α-alumina in R-3c, Ca–vacancy defect pair (Ca_Al–Va_O), charge +1, atom: O with 3 Al at 1.82 to 1.90 Å and 1 Ca at 2.49 Å, 2.5 Å from the defect by r2SCAN ΔSCF (remark: such values missed their lab check) → O 1s XPS chemical shift relative to the defect-free host -0.49 eV, O 1s initial-state CLS vs. defect-free bulk -0.46 eV, final-state contribution to the O 1s core-level shift relative to the perfect crystal -0.03 eV
reaction Sc(Me-amd)3* → Sc(Me-amd)2* + Me-amd* on Sc/Si-terminated ScSi(010) (axes c < a < b), Me-amd: N,N'-dimethylacetamidinate by rev-vdW-DF2 (remark: this method puts whole depositions too far uphill) → reaction energy for separately adsorbed reactants and products -0.80 eV
clean Ta(110), surface Ta atom (bonded to 10 Ta, and to 2 C of the adsorbate; 0.1 Å above the adsorbate-free surface's top heavy atom) beside reacted hexafluorobutadiene (split into 4 × F (on Ta) and C4F2 (on Ta)), coverage 0.81 per nm² by RPBE ΔSCF on r2SCAN+rVV10 geometries (remark: its lab check passed, but had no case like this; other products may be lower) → Ta 4f7/2 binding energy (referenced to the Fermi level, calibrated to one measured line) 22.12 eV, Ta 4f7/2 chemical shift referenced to the substrate's own Ta 4f7/2 line 0.55 eV
wurtzite Al0.67Sc0.33N(0001) capacitor with short-circuited Mo(110) electrodes, 8 cation planes thick, ordered alloy with zigzag chains of the rarer cation, bcc Mo strained to fit the film, abrupt single-domain model, with Pt in place of the metal of the electrode's first plane at its top interface, polarized toward the top interface by PBEsol with a finer k-mesh on r2SCAN+rVV10 geometries (remark: the same calculation in HSE06 missed its lab check; an electrode reconstructed) → electron injection barrier at the electrode from which the polarization points away 0.81 eV, electron SBH at the interface on the head side of the polarization vector 1.38 eV, p-type Schottky barrier with polarisation pointing away from the interface 2.06 eV, Schottky barrier for holes ΦBp (P toward the contact) 1.49 eV
the gas-phase dissociative electron attachment e⁻ + FeCp(NH2) → FeCp⁻ + NH2 by CCSD(T)//ωB97X-D3(BJ) (remark: not checked against measurements) → thermodynamic energy threshold E_thr at 0 K 2.91 eV
HZO in Pc, La–H defect pair (La_Hf–H_i), polar orthorhombic phase, Hf and Zr in alternate (001) planes, charge +1, spin 1/2, about C1 symmetry, nucleus: Zr with 7 O at 2.01 to 2.35 Å, 2.11 Å from the atom with the most spin by PBEsol on HSE06 geometries (remark: a lower, rearranged state exists; the isotropic part lacks core polarization) → ⁹¹Zr dipolar hyperfine term T (A∥ = a_iso + 2T) 0.64 MHz
amorphous In-Zn oxide (In:Zn = 2:1), O atom (neighbours Zn at 1.92 Å (which has 4 O), Zn at 2.02 Å (5 O), In at 2.15 Å (5 O), In at 2.23 Å (6 O)), defect-free, quenched sample 7, 1 eV broadening, energy scale calibrated to ZnO's measured peak by r2SCAN with a full core hole (remark: such values missed their lab check; a learned potential made the glass) → O K-edge XANES onset energy at σ = 0.25 Mb 531.84 eV, normalized first moment of the O K-edge XAS spectrum over 528–548 eV 538.48 eV, position of the 1st of 5 absorption peaks at the O K edge 533.2 eV, hν at the 2nd of 5 O K-edge absorption maxima 534.9 eV, oxygen K-edge NEXAFS peak position (3rd peak out of 5) 537.6 eV, position of the 4th of 5 absorption peaks at the O K edge 538.8 eV
pristine (010) facet of β-phase Ga2O3, N atom (in C2H6N; bonded to 2 C, and to Ga of the surface) of reacted SiH(NMe2)3 (split into C4H12N2Si (on Ga and O), H (on Ga) and C2H6N (on Ga)), coverage 0.73 per nm² by PBEsol ΔSCF on r2SCAN+rVV10 geometries (remark: not checked against measurements; the surface is metastable, as it has a lower form; other products may be lower) → shift in nitrogen 1s binding energy from that of nitrogen bonded to 2 C and Si in tris(dimethylamino)silane vapour -0.13 eV
α-cristobalite SiO2(101) with a single-silanol surface concentration of 4.9 × 10¹⁴ cm⁻², reaction O-AlEt2* + N2H4 → O-AlEt(NHNH2)* + C2H6 (co-reactant's ligand exchange; following O-H* + AlEt3 → O-AlEt2* + C2H6; the grafted Al is bonded to one O and one OH of the surface), 1.63 nm² cell by r2SCAN+rVV10 (remark: this method missed its lab check on barriers) → ΔE‡ relative to the adsorbed reactants 0.74 eV, saddle-point energy relative to the reactant asymptote -0.46 eV, Ea,rev (from adsorbed products) 0.49 eV
gas-phase ion-pair formation e⁻ + MoF5(hmds) → MoF5⁻ + hmds⁺ (rearranged) + e⁻, hmds: bis(trimethylsilyl)amido by PBE0-D3(BJ)//ωB97X-D3(BJ) (remark: not checked against measurements) → thermodynamic energy threshold E_thr at 0 K 4.81 eV
gas-phase ligand exchange TiH(N(CH3)2)2Cl + SiH4 → TiH2(N(CH3)2)2 + SiH3Cl by PBE0-D3(BJ) on a saddle from the learned potential OrbMol-v2 (remark: not checked against measurements; DFT didn't confirm this saddle) → zero-point-exclusive TS energy relative to the reactants at infinite separation (S = 0 path, elementary step 2 of 2) 96.4 kJ/mol
In-Ga-Zn oxide (amorphous, 3:2:1 metal atomic ratio), mean spectrum of 8 random O atoms, defect-free, quenched sample 1, 1 eV broadening, energy scale calibrated to ZnO's measured peak by LAK with a full core hole on r2SCAN geometries (remark: such values missed their lab check; a learned potential made the glass) → O K-edge XANES onset energy at σ = 0.25 Mb 531.54 eV, normalized first moment of the O K-edge XAS spectrum over 528–548 eV 538.48 eV, position of the 1st of 2 absorption peaks at the O K edge 533.6 eV, hν at the 2nd of 2 O K-edge absorption maxima 536.5 eV
bare hexagonal La2O3(0001), ordered monolayer of the thiol C8H18S (R-SH → RS* + H*, R = octyl, H* on a surface anion), 3.74 molecules per nm², 2 per cell by rev-vdW-DF2 (remark: includes a rearrangement of the surface) → no. of gauche bonds in tails 0 per cell, average number of bonds between adsorbate and surface, Nb 3 per molecule, mean S_ads–La_surf bond length 3.10 Å
germanium-I, C–In defect pair (C_Ge–In_Ge), at the measured lattice, charge -1, C3v symmetry, local vibrational mode: the highest of 2, 2-fold degenerate by RPBE → harmonic mode frequency ω (64-site supercell, Brillouin zone sampled at one point) 532 1/cm
gaseous Hf(vinyl)(OMe)3, name: trimethoxo(vinyl)hafnium by binary-encounter-Bethe (BEB) theory on G0W0 levels//ωB97X-D3(BJ) (remark: not checked against measurements) → total electron ionization cross section at 10 eV 0.138 Å², total electron ionization cross section at 12 eV 1.34 Å², total electron ionization cross section at 15 eV 3.77 Å², total electron ionization cross section at 20 eV 9.10 Å², total electron ionization cross section at 30 eV 16.7 Å², total electron ionization cross section at 50 eV 23.2 Å²
4H-SiC in P63mc, Ga on C's site, 4H polytype, hexagonal (h) C site, neutral, 1 unpaired electron, averaged over directions by PBEsol (partly with r2SCAN force constants) + T-matrix and Boltzmann transport (remark: the same calculation in r2SCAN missed its lab check; leaves out scattering by the defect's spin or reorientation; rough, as its electronic state depends on the k-points; sensitive to a small gap between the defect's levels) → lattice heat conductivity for 1 × 10¹⁷ defects per cubic centimetre at 300 K 419 W/m-K, lattice thermal conductivity at 300 K for a defect concentration of 1 × 10¹⁸ cm⁻³ 379 W/m-K, phononic thermal conductivity at 300 K with 1 × 10¹⁹ defects per cubic centimetre 267 W/m-K, phononic thermal conductivity at 300 K with 1 × 10²⁰ defects per cubic centimeter 124 W/m-K
SiH3SiHSiH3 adsorbed on Si-terminated IrSi(011) (b < a < c) precovered with 7.6 Si nm⁻², 1.57 nm² cell by rev-vdW-DF2 (remark: this method missed its lab check on clean surfaces; an adsorbate has partly split; an adsorbed state may be short-lived) → change in E_ads with respect to the pristine surface (positive = less strongly bound) 1.09 eV
reaction Ni(cyclo[CCHCHCHCH])(Cp)* → Ni(Cp)* + cyclo[CCHCHCHCH]* on Ni-terminated δ-Ni2Si(100) (axes b < a < c) by harmonic transition-state theory on r2SCAN+rVV10//rev-vdW-DF2 (remark: the same calculation in rev-vdW-DF2 missed its lab check on barriers; an adsorbate's ring lies on the surface, and has nearly left its metal) → log10 of the forward rate coefficient in s⁻¹ at 200 °C 7.2, log10 of the forward rate coefficient in s⁻¹ at 300 °C 8.2, log10 of the forward rate coefficient in s⁻¹ at 400 °C 8.9
amorphous In-Ga-Zn oxide (In:Ga:Zn = 4:1:1), O atom (bonded to 4 In; 2.47 Å from the defect) at interstitial H (charge -1; as H on metal; nearest metals Ga at 1.6 Å, In at 2.8 Å, In at 3.1 Å, In at 3.3 Å and Ga at 3.3 Å) by r²SCAN (remark: such values missed their lab check; a learned potential made the glass; usually not the lowest form at this charge) → ¹⁷O quadrupolar coupling constant C_Q 3.04 MHz, EFG asymmetry parameter η 0.32
Y/V co-substituted HfO2 (monoclinic, P21/c) with cation fractions of 3.12% and 3.12%, respectively, stress-free, one quasi-random Hf30YVO64 cell by r2SCAN+rVV10 → average AIM (Bader) charge of Y 2.23 e, average AIM (Bader) charge of Hf 2.72 e, average AIM (Bader) charge of V 2.34 e, average AIM (Bader) charge of O -1.35 e
sinoite (disilicon dinitride oxide), Al–Al defect pair (Al_Si–Al_Si), charge +1, spin 3/2, about C1 symmetry, nucleus: Al with 1 O at 1.68 Å and 3 N at 1.80 to 1.90 Å, part of the defect, 1.86 Å from the atom with the most spin by HSE06 (remark: the sign means little, as η is near 1) → e²qQ/h of ²⁷Al -10.6 MHz, EFG asymmetry parameter η 0.95
metathesis reaction WBr5 + SiH(CH3)3 → WHBr4 + SiBr(CH3)3 in the gas phase by ωB97X-D3(BJ) → molar reaction entropy ΔrS at T = 298 K and p = 1 bar 9.2 J/(mol K), zero-point energy correction to the reaction enthalpy 1.1 kJ/mol
amorphous Ga-Zn oxide (Ga:Zn = 1:1), Ga atom (bonded to 4 O; 3.77 Å from the defect) at an O vacancy holding one H (charge +1; as H on metal; the missing O was bonded to 2 Ga and 1 Zn; nearest metals Ga at 1.8 Å, Ga at 1.9 Å, Zn at 2.6 Å, Zn at 2.9 Å and Ga at 3.3 Å) by LAK on r2SCAN geometries (remark: such values missed their lab check; a learned potential made the glass; the sign means little, as η is near 1) → ⁷¹Ga NMR quadrupolar coupling parameter C_Q -15.7 MHz
amorphous InGaZnO4 with 6.9 OH per nm², band of the O-H stretch of OH bonded to Ga (one mode per cell) at the reacting site before the step O-HfCl3* + H2O → O-HfCl2(OH)* + HCl (earlier: HfCl4 binds at O-H and loses Cl as HCl), 1.2 nm² cell by rev-vdW-DF2 (remark: such values missed their lab check in r2SCAN+rVV10; one small patch, and a learned potential made the glass; other bonds also changed, which the equation doesn't show) → ω_harm 3665 1/cm
polar Pca2₁ phase of Hf0.75Zr0.25O2 with 3.12 cat.% Ca and compensating vacancies on 1.56% of O sites, stress-free, one quasi-random Hf23Zr8CaO63 cell, single domain, axis 1 the long one and 3 along the polarization as counted from fluorite by LDA (remark: not checked against measurements) → elastic constant C11 405 GPa, elastic constant C22 396 GPa, elastic constant C33 388 GPa, elastic constant C23 136 GPa, elastic constant C13 135 GPa, elastic constant C12 167 GPa
perovskite modification of NaTaO3, (001) film at +2% biaxial strain, space group P1, pseudocubic axes a ≤ b by r2SCAN+rVV10 (remark: this method missed its lab check; the cell is polar, so this may be a frozen ferroelectric's response; its force constants are noisier than usual; r2SCAN+rVV10 missed a lab check of how strain shifts anatase's soft mode; the soft mode is very sensitive to the pseudopotentials) → ω_soft (E ∥ a) 76 1/cm, soft phonon frequency for polarization along b 40 1/cm, wavenumber of the soft transverse optical phonon polarised along c 130 1/cm, fraction of the a-axis ionic permittivity due to the soft mode 0.44, ratio of the soft-mode dielectric strength to the ionic permittivity along b 0.73, relative weight of the soft mode in the phonon part of the permittivity (E ∥ c) 0.40
In-Ga-Zn oxide (amorphous, 1:4:1 metal atomic ratio), O atom (neighbours Ga at 1.83 Å (which has 5 O), Ga at 1.86 Å (4 O), Zn at 2.06 Å (5 O)), defect-free, quenched sample 1, 1 eV broadening, energy scale calibrated to ZnO's measured peak by r2SCAN with a full core hole (remark: such values missed their lab check; a learned potential made the glass) → O K-edge XANES onset energy at σ = 0.25 Mb 532.45 eV, normalized first moment of the O K-edge XAS spectrum over 528–548 eV 538.72 eV, position of the 1st of 2 absorption peaks at the O K edge 534.5 eV, hν at the 2nd of 2 O K-edge absorption maxima 539.9 eV
aqueous conversion of [Cr(C2H8N2)(OH)(H2O)3]²⁺ (octahedral, quartet, ligand bound by 2 amine N) to [Cr(C2H9N2)(OH)2(H2O)3]²⁺ (octahedral, quartet, ligand bound by 1 amine N, protonated at amine N), balanced by liquid water; ligand, in any protonation state: ethylenediamine by LC-ωPBE-D3(BJ)/SMD//B3LYP-D4 with no outer waters (remark: not checked against measurements) → ΔG° at 25 °C 34.3 kJ/mol
InAl3As4 in P-43m, N on As's site, an ordered alloy by r2SCAN with HSE06 band edges (remark: a charge may not be stable) → (0/2-) transition level above the valence band 2.10 eV, (0/2-) transition level below the conduction band 0.05 eV
rhombohedral perovskite lanthanum aluminate, Y substituting for Al by r2SCAN with HSE06 band edges + a polaron self-interaction correction (remark: such peaks were too low in GaN) → emission peak energy for radiative electron capture in charge state +1 3.44 eV
WCl6(ads) → WCl5(ads) + Cl(ads) on tetragonal WSi2(112) (Si termination, Si precoverage 14.5 nm⁻²), 1.24 nm² cell by harmonic transition-state theory on RPBE//rev-vdW-DF2 (remark: the layer rearranges into a lower form than its reference; the search may have missed a lower arrangement of the layer) → log10 of the probability of reaction per surface impingement from the gas at 300 °C 0.0
hydrogenated amorphous silicon-carbon alloy (a-SiC:H) with 42 at.% H (model composition Si40C44H60), reaction Si-Si + CH3OH → Si-OCH3 + H-Si of one molecule with one Si-Si bond, at one 2.47 Å bond picked as typical, with the attacked Si bonded to 3 C and 1 Si, and the leaving Si to 3 C and 1 Si at angles of 94°, 119° and 126° to the bond by r2SCAN+rVV10 (remark: this method missed its lab check on reaction energies; the glass is a bond-switching model) → ΔG of reaction at 25 °C, 1 bar per gas 1.37 eV, ΔG of reaction at 400 °C, 1 bar per gas 2.16 eV, ΔG of reaction at 900 °C, 1 bar per gas 3.17 eV